DFT results

Calculations on the (010) face of monoclinic scandium(III) telluride (Sc2Te3) in C2/c (18.3 Å film) with r2SCAN yield an electron affinity of 4.48 eV.